Simulation summary

At the PBEsol (partly with r²SCAN force constants) + T-matrix and Boltzmann transport level, Ge on C's site in 4H-SiC (space group P63mc) (4H polytype, hexagonal (h) C site, charge +1, 1 unpaired electron, no free-carrier scattering, 1e20 defects/cm³) (remark: the same calculation in r2SCAN missed its lab check on dopants that give free carriers; leaves out scattering by the defect's spin or reorientation; rough, as its electronic state depends on the k-points; sensitive to a small gap between the defect's levels) shows a mean phonon-defect scattering rate from the mass change alone (2 THz) of 0.45 ns⁻¹, a mean phonon-defect scattering rate from the mass change alone (3 THz) of 2.9 ns⁻¹, a mean phonon-defect scattering rate from the mass change alone (4 THz) of 14 ns⁻¹, a mean phonon-defect scattering rate from the mass change alone (6 THz) of 220 ns⁻¹, a mean phonon-defect scattering rate from the mass change alone (8 THz) of 88 ns⁻¹ and a mean phonon-defect scattering rate from the mass change alone (12 THz) of 65 ns⁻¹.
According to r²SCAN + T-matrix and Boltzmann transport, Zn-site Sn in rhombohedral ZnInGaO$_{4}$ (space group R3m) (ordered structure, +2 charge state, defect concentration 1×10²⁰ cm⁻³, electron-phonon scattering neglected) (remark: this method missed its lab check on dopants that give free carriers; the real, disordered material conducts heat much less well) has a mean phonon-defect scattering rate from the mass change alone (0.5 THz) of 0.0035 ns⁻¹, a mean phonon-defect scattering rate from the mass change alone (1 THz) of 0.066 ns⁻¹, a mean phonon-defect scattering rate from the mass change alone (1.5 THz) of 0.45 ns⁻¹, a mean phonon-defect scattering rate from the mass change alone (2 THz) of 2.8 ns⁻¹, a mean phonon-defect scattering rate from the mass change alone (3 THz) of 28 ns⁻¹ and a mean phonon-defect scattering rate from the mass change alone (4 THz) of 36 ns⁻¹.
According to HSE06 (partly with r²SCAN force constants) + T-matrix and Boltzmann transport, Al-site Ce in wurtzite AlN (space group P6$_{3}$mc) (+1 charge state, 1 × 10²⁰ defects per cm³, excluding phonon scattering by free carriers) (remark: the same calculation in r2SCAN missed its lab check on dopants that give free carriers) has a mean phonon-defect scattering rate from the mass change alone (2 THz) of 3.2 ns⁻¹, a mean phonon-defect scattering rate from the mass change alone (3 THz) of 35 ns⁻¹, a mean phonon-defect scattering rate from the mass change alone (4 THz) of 350 ns⁻¹, a mean phonon-defect scattering rate from the mass change alone (6 THz) of 110 ns⁻¹, a mean phonon-defect scattering rate from the mass change alone (8 THz) of 59 ns⁻¹ and a mean phonon-defect scattering rate from the mass change alone (12 THz) of 72 ns⁻¹.
At the HSE06 (partly with r²SCAN force constants) + T-matrix and Boltzmann transport level, P-site C in cubic GaP (-1 charge state, 1 × 10²⁰ defects per cm³, excluding phonon scattering by free carriers) (remark: the same calculation in r2SCAN missed its lab check on dopants that give free carriers) shows a mean phonon-defect scattering rate from the mass change alone (0.5 THz) of 0.00064 ns⁻¹, a mean phonon-defect scattering rate from the mass change alone (1 THz) of 0.011 ns⁻¹, a mean phonon-defect scattering rate from the mass change alone (1.5 THz) of 0.060 ns⁻¹, a mean phonon-defect scattering rate from the mass change alone (2 THz) of 0.22 ns⁻¹ and a mean phonon-defect scattering rate from the mass change alone (3 THz) of 2.1 ns⁻¹.
At the PBEsol (partly with r²SCAN force constants) + T-matrix and Boltzmann transport level, Y on a lattice site in Ge-I (charge state -1, off-center Y, free-carrier scattering neglected, defect concentration 1×10²⁰ cm⁻³) (remark: the same calculation in r2SCAN missed its lab check on dopants that give free carriers; from a small supercell, whose images affect the defect strongly; the host's gap nearly or wholly closes in this functional; rough, as an atom is too loosely held to be harmonic; rough, as it relaxed to another structure than r2SCAN's; that move may be an artifact of one k-point; rough, as its distortion may be an artifact of one k-point) shows a mean phonon-defect scattering rate from the mass change alone (0.5 THz) of 0.00072 ns⁻¹, a mean phonon-defect scattering rate from the mass change alone (1 THz) of 0.014 ns⁻¹, a mean phonon-defect scattering rate from the mass change alone (1.5 THz) of 0.15 ns⁻¹, a mean phonon-defect scattering rate from the mass change alone (2 THz) of 1.3 ns⁻¹, a mean phonon-defect scattering rate from the mass change alone (3 THz) of 1.4 ns⁻¹ and a mean phonon-defect scattering rate from the mass change alone (4 THz) of 0.41 ns⁻¹.
At the PBEsol (partly with r²SCAN force constants) + T-matrix and Boltzmann transport level, As-site N in zincblende GaAs (electrically neutral, 1x10^20 defects/cc) (remark: the same calculation in r2SCAN missed its lab check) shows a mean phonon-defect scattering rate from the mass change alone (0.5 THz) of 0.010 ns⁻¹, a mean phonon-defect scattering rate from the mass change alone (1 THz) of 0.17 ns⁻¹, a mean phonon-defect scattering rate from the mass change alone (1.5 THz) of 1.1 ns⁻¹, a mean phonon-defect scattering rate from the mass change alone (2 THz) of 5.8 ns⁻¹, a mean phonon-defect scattering rate from the mass change alone (3 THz) of 24 ns⁻¹ and a mean phonon-defect scattering rate from the mass change alone (4 THz) of 7.0 ns⁻¹.
According to PBEsol (partly with r²SCAN force constants) + T-matrix and Boltzmann transport, In on Sn's site in rutile SnO2 (space group P42/mnm) (charge -1, no free-carrier scattering, 1e20 defects/cm³) (remark: the same calculation in r2SCAN missed its lab check on dopants that give free carriers) has a mean phonon-defect scattering rate from the mass change alone (1.5 THz) of 0.0011 ns⁻¹, a mean phonon-defect scattering rate from the mass change alone (2 THz) of 0.0046 ns⁻¹, a mean phonon-defect scattering rate from the mass change alone (3 THz) of 0.062 ns⁻¹, a mean phonon-defect scattering rate from the mass change alone (4 THz) of 0.12 ns⁻¹, a mean phonon-defect scattering rate from the mass change alone (6 THz) of 0.088 ns⁻¹ and a mean phonon-defect scattering rate from the mass change alone (8 THz) of 0.15 ns⁻¹.
According to HSE06 (partly with r²SCAN force constants) + T-matrix and Boltzmann transport, O-site H in bromellite (BeO) (q = -1, H relaxed off-site to a vacancy–interstitial-like geometry, no electron–phonon scattering, defect density 1e20 cm⁻³) (remark: the same calculation in r2SCAN missed its lab check on dopants that give free carriers) has a mean phonon-defect scattering rate from the mass change alone (3 THz) of 0.12 ns⁻¹, a mean phonon-defect scattering rate from the mass change alone (4 THz) of 0.35 ns⁻¹, a mean phonon-defect scattering rate from the mass change alone (6 THz) of 1.5 ns⁻¹, a mean phonon-defect scattering rate from the mass change alone (8 THz) of 4.2 ns⁻¹, a mean phonon-defect scattering rate from the mass change alone (12 THz) of 25 ns⁻¹ and a mean phonon-defect scattering rate from the mass change alone (16 THz) of 48 ns⁻¹.
According to HSE06 (partly with r²SCAN force constants) + T-matrix and Boltzmann transport, In-site Pd in bixbyite In$_{2}$O$_{3}$ (space group Ia$\bar{3}$) (1 × 10²⁰ cm⁻³ defects in the +1 charge state on S$_{6}$ indium sites, excluding phonon scattering by free carriers) (remark: the same calculation in r2SCAN missed its lab check on dopants that give free carriers) has a mean phonon-defect scattering rate from the mass change alone (0.5 THz) of 7.9e-05 ns⁻¹, a mean phonon-defect scattering rate from the mass change alone (1 THz) of 0.0013 ns⁻¹, a mean phonon-defect scattering rate from the mass change alone (1.5 THz) of 0.0070 ns⁻¹, a mean phonon-defect scattering rate from the mass change alone (2 THz) of 0.027 ns⁻¹, a mean phonon-defect scattering rate from the mass change alone (3 THz) of 0.43 ns⁻¹ and a mean phonon-defect scattering rate from the mass change alone (4 THz) of 0.58 ns⁻¹.
According to r²SCAN + T-matrix and Boltzmann transport, Al-site C in cubic AlP (+1 charge state, 1 × 10²⁰ defects per cm³, excluding phonon scattering by free carriers) (remark: this method missed its lab check on dopants that give free carriers) has a mean phonon-defect scattering rate from the mass change alone (1 THz) of 0.010 ns⁻¹, a mean phonon-defect scattering rate from the mass change alone (1.5 THz) of 0.054 ns⁻¹, a mean phonon-defect scattering rate from the mass change alone (2 THz) of 0.19 ns⁻¹, a mean phonon-defect scattering rate from the mass change alone (3 THz) of 1.3 ns⁻¹, a mean phonon-defect scattering rate from the mass change alone (4 THz) of 6.7 ns⁻¹ and a mean phonon-defect scattering rate from the mass change alone (6 THz) of 28 ns⁻¹.
At the r²SCAN + T-matrix and Boltzmann transport level, As-site C in ZB InAs (-1 charge state, 1 × 10²⁰ defects per cm³, excluding phonon scattering by free carriers) (remark: this method missed its lab check on dopants that give free carriers; the host's gap nearly or wholly closes in this functional) shows a mean phonon-defect scattering rate from the mass change alone (0.5 THz) of 0.018 ns⁻¹, a mean phonon-defect scattering rate from the mass change alone (1 THz) of 0.38 ns⁻¹, a mean phonon-defect scattering rate from the mass change alone (1.5 THz) of 4.1 ns⁻¹ and a mean phonon-defect scattering rate from the mass change alone (2 THz) of 8.4 ns⁻¹.
At the HSE06 (partly with r²SCAN force constants) + T-matrix and Boltzmann transport level, Ga-site Zn in wurtzite GaN (space group P6$_{3}$mc) (-1 charge state, 1 × 10²⁰ defects per cm³, excluding phonon scattering by free carriers) (remark: the same calculation in r2SCAN missed its lab check on dopants that give free carriers) shows a mean phonon-defect scattering rate from the mass change alone (1 THz) of 0.00017 ns⁻¹, a mean phonon-defect scattering rate from the mass change alone (1.5 THz) of 0.00088 ns⁻¹, a mean phonon-defect scattering rate from the mass change alone (2 THz) of 0.0029 ns⁻¹, a mean phonon-defect scattering rate from the mass change alone (3 THz) of 0.018 ns⁻¹, a mean phonon-defect scattering rate from the mass change alone (4 THz) of 0.095 ns⁻¹ and a mean phonon-defect scattering rate from the mass change alone (6 THz) of 0.59 ns⁻¹.
According to HSE06 (partly with r²SCAN force constants) + T-matrix and Boltzmann transport, In-site Co in zincblende InP (defect charge -1, spin moment 3 μ$_{B}$, concentration 1·10²⁰ cm⁻³, neglecting scattering by free electrons and holes) (remark: the same calculation in r2SCAN missed its lab check on dopants that give free carriers; leaves out scattering by the defect's spin or reorientation) has a mean phonon-defect scattering rate from the mass change alone (0.5 THz) of 0.011 ns⁻¹, a mean phonon-defect scattering rate from the mass change alone (1 THz) of 0.20 ns⁻¹, a mean phonon-defect scattering rate from the mass change alone (1.5 THz) of 1.5 ns⁻¹, a mean phonon-defect scattering rate from the mass change alone (2 THz) of 8.9 ns⁻¹ and a mean phonon-defect scattering rate from the mass change alone (3 THz) of 61 ns⁻¹.
At the r²SCAN + T-matrix and Boltzmann transport level, Zn-site Sc in wurtzite ZnO (space group P6$_{3}$mc) (+1 charge state, 1 × 10²⁰ defects per cm³, excluding phonon scattering by free carriers) (remark: this method missed its lab check on dopants that give free carriers; the longest shear waves are probably too slow) shows a mean phonon-defect scattering rate from the mass change alone (0.5 THz) of 0.0012 ns⁻¹ and a mean phonon-defect scattering rate from the mass change alone (1 THz) of 0.018 ns⁻¹.
According to PBEsol (partly with r²SCAN force constants) + T-matrix and Boltzmann transport, Pt on Ge's site in zinc-blende GeSi (space group F-43m) (ordered model, neutral, 1e20 defects/cm³) (remark: the same calculation in r2SCAN missed its lab check; rough, as its electronic state depends on the k-points; the real, disordered material conducts heat much less well; rough, as an atom is too loosely held to be harmonic; the force constants are rough) has a mean phonon-defect scattering rate from the mass change alone (0.5 THz) of 0.037 ns⁻¹, a mean phonon-defect scattering rate from the mass change alone (1 THz) of 0.84 ns⁻¹, a mean phonon-defect scattering rate from the mass change alone (1.5 THz) of 10 ns⁻¹, a mean phonon-defect scattering rate from the mass change alone (2 THz) of 140 ns⁻¹, a mean phonon-defect scattering rate from the mass change alone (3 THz) of 32 ns⁻¹ and a mean phonon-defect scattering rate from the mass change alone (4 THz) of 33 ns⁻¹.
According to HSE06 (partly with r²SCAN force constants) + T-matrix and Boltzmann transport, Mg on Ga's site in α-Ga2O3 (space group R-3c) (charge -1, no free-carrier scattering, 1e20 defects/cm³) (remark: the same calculation in r2SCAN missed its lab check on dopants that give free carriers) has a mean phonon-defect scattering rate from the mass change alone (1.5 THz) of 0.099 ns⁻¹, a mean phonon-defect scattering rate from the mass change alone (2 THz) of 0.32 ns⁻¹, a mean phonon-defect scattering rate from the mass change alone (3 THz) of 1.8 ns⁻¹, a mean phonon-defect scattering rate from the mass change alone (4 THz) of 8.7 ns⁻¹, a mean phonon-defect scattering rate from the mass change alone (6 THz) of 36 ns⁻¹ and a mean phonon-defect scattering rate from the mass change alone (8 THz) of 46 ns⁻¹.
According to HSE06 (partly with r²SCAN force constants) + T-matrix and Boltzmann transport, B-site In in c-BN (electrically neutral, 1x10^20 defects/cc) (remark: the same calculation in r2SCAN missed its lab check; from a small supercell, whose images affect the defect strongly) has a mean phonon-defect scattering rate from the mass change alone (3 THz) of 2.2 ns⁻¹, a mean phonon-defect scattering rate from the mass change alone (4 THz) of 11 ns⁻¹, a mean phonon-defect scattering rate from the mass change alone (6 THz) of 400 ns⁻¹, a mean phonon-defect scattering rate from the mass change alone (8 THz) of 340 ns⁻¹, a mean phonon-defect scattering rate from the mass change alone (12 THz) of 71 ns⁻¹ and a mean phonon-defect scattering rate from the mass change alone (16 THz) of 59 ns⁻¹.
At the PBEsol (partly with r²SCAN force constants) + T-matrix and Boltzmann transport level, P on N's site in β-Si3N4 (space group P63/m) (6h N site, neutral, P relaxed off the site, 1e20 defects/cm³) (remark: the same calculation in r2SCAN missed its lab check; this method makes the pure crystal's conductivity far too high) shows a mean phonon-defect scattering rate from the mass change alone (2 THz) of 0.064 ns⁻¹, a mean phonon-defect scattering rate from the mass change alone (3 THz) of 0.53 ns⁻¹, a mean phonon-defect scattering rate from the mass change alone (4 THz) of 1.4 ns⁻¹, a mean phonon-defect scattering rate from the mass change alone (6 THz) of 30 ns⁻¹, a mean phonon-defect scattering rate from the mass change alone (8 THz) of 33 ns⁻¹ and a mean phonon-defect scattering rate from the mass change alone (12 THz) of 23 ns⁻¹.
At the r²SCAN + T-matrix and Boltzmann transport level, Al-site Si in α-Al$_{2}$O$_{3}$ (-1 charge state, 1 × 10²⁰ defects per cm³, excluding phonon scattering by free carriers) (remark: this method missed its lab check on dopants that give free carriers) shows a mean phonon-defect scattering rate from the mass change alone (2 THz) of 0.00012 ns⁻¹, a mean phonon-defect scattering rate from the mass change alone (3 THz) of 0.00066 ns⁻¹, a mean phonon-defect scattering rate from the mass change alone (4 THz) of 0.0023 ns⁻¹, a mean phonon-defect scattering rate from the mass change alone (6 THz) of 0.019 ns⁻¹, a mean phonon-defect scattering rate from the mass change alone (8 THz) of 0.12 ns⁻¹ and a mean phonon-defect scattering rate from the mass change alone (12 THz) of 0.19 ns⁻¹.
According to HSE06 (partly with r²SCAN force constants) + T-matrix and Boltzmann transport, Li on C's site in C (space group Fd-3m) (charge +1, 2 unpaired electrons, Li relaxed off the site, no free-carrier scattering, 1e20 defects/cm³) (remark: the same calculation in r2SCAN missed its lab check on dopants that give free carriers; leaves out scattering by the defect's spin or reorientation; from a small supercell, whose images affect the defect strongly; rough, as a distortion around the defect is nearly unstable) has a mean phonon-defect scattering rate from the mass change alone (4 THz) of 0.0070 ns⁻¹, a mean phonon-defect scattering rate from the mass change alone (6 THz) of 0.036 ns⁻¹, a mean phonon-defect scattering rate from the mass change alone (8 THz) of 0.12 ns⁻¹, a mean phonon-defect scattering rate from the mass change alone (12 THz) of 0.63 ns⁻¹, a mean phonon-defect scattering rate from the mass change alone (16 THz) of 2.6 ns⁻¹ and a mean phonon-defect scattering rate from the mass change alone (24 THz) of 13 ns⁻¹.
At the HSE06 (partly with r²SCAN force constants) + T-matrix and Boltzmann transport level, Ca on Mg's site in MgO (space group Fm-3m) (neutral, 1e20 defects/cm³) (remark: the same calculation in r2SCAN missed its lab check) shows a mean phonon-defect scattering rate from the mass change alone (2 THz) of 0.042 ns⁻¹, a mean phonon-defect scattering rate from the mass change alone (3 THz) of 0.25 ns⁻¹, a mean phonon-defect scattering rate from the mass change alone (4 THz) of 1.1 ns⁻¹, a mean phonon-defect scattering rate from the mass change alone (6 THz) of 15 ns⁻¹, a mean phonon-defect scattering rate from the mass change alone (8 THz) of 48 ns⁻¹ and a mean phonon-defect scattering rate from the mass change alone (12 THz) of 12 ns⁻¹.
At the PBEsol (partly with r²SCAN force constants) + T-matrix and Boltzmann transport level, Hf-site La in monoclinic HfO$_{2}$ (space group P2$_{1}$/c) (-1 charge state, 1 × 10²⁰ defects per cm³, excluding phonon scattering by free carriers) (remark: the same calculation in r2SCAN missed its lab check on dopants that give free carriers; the host's anharmonic force constants fit less well than usual) shows a mean phonon-defect scattering rate from the mass change alone (1.5 THz) of 0.064 ns⁻¹, a mean phonon-defect scattering rate from the mass change alone (2 THz) of 0.23 ns⁻¹, a mean phonon-defect scattering rate from the mass change alone (3 THz) of 1.8 ns⁻¹, a mean phonon-defect scattering rate from the mass change alone (4 THz) of 7.2 ns⁻¹, a mean phonon-defect scattering rate from the mass change alone (6 THz) of 12 ns⁻¹ and a mean phonon-defect scattering rate from the mass change alone (8 THz) of 7.6 ns⁻¹.
At the PBEsol (partly with r²SCAN force constants) + T-matrix and Boltzmann transport level, vanadium on a lattice site in diamond cubic Si (defect charge -1, spin moment 2 μ$_{B}$, concentration 1·10²⁰ cm⁻³, neglecting scattering by free electrons and holes) (remark: the same calculation in r2SCAN missed its lab check on dopants that give free carriers; leaves out scattering by the defect's spin or reorientation; from a small supercell, whose images affect the defect strongly) shows a mean phonon-defect scattering rate from the mass change alone (1 THz) of 0.023 ns⁻¹, a mean phonon-defect scattering rate from the mass change alone (1.5 THz) of 0.13 ns⁻¹, a mean phonon-defect scattering rate from the mass change alone (2 THz) of 0.55 ns⁻¹, a mean phonon-defect scattering rate from the mass change alone (3 THz) of 12 ns⁻¹, a mean phonon-defect scattering rate from the mass change alone (4 THz) of 28 ns⁻¹ and a mean phonon-defect scattering rate from the mass change alone (6 THz) of 17 ns⁻¹.
At the HSE06 (partly with r²SCAN force constants) + T-matrix and Boltzmann transport level, As-site O in cubic BAs (space group F$\bar{4}$3m) (charge state +1, off-center O, free-carrier scattering neglected, defect concentration 1×10²⁰ cm⁻³) (remark: the same calculation in r2SCAN missed its lab check on dopants that give free carriers; from a small supercell, whose images affect the defect strongly) shows a mean phonon-defect scattering rate from the mass change alone (1.5 THz) of 0.12 ns⁻¹, a mean phonon-defect scattering rate from the mass change alone (2 THz) of 0.38 ns⁻¹, a mean phonon-defect scattering rate from the mass change alone (3 THz) of 1.8 ns⁻¹, a mean phonon-defect scattering rate from the mass change alone (4 THz) of 6.1 ns⁻¹, a mean phonon-defect scattering rate from the mass change alone (6 THz) of 35 ns⁻¹ and a mean phonon-defect scattering rate from the mass change alone (8 THz) of 64 ns⁻¹.